With r2SCAN+rVV10//rev-vdW-DF2, we obtain for the reaction Ru(chd)(CO)3* + O* → Ru(chd)(CO)2* + CO2* on Ru(10-11) (chd: 1,3-cyclohexadiene) (remark: the same calculation in rev-vdW-DF2 missed its lab check; only an estimate, as no saddle converged) a transition-state energy relative to the separately adsorbed reactants of 1.73 eV.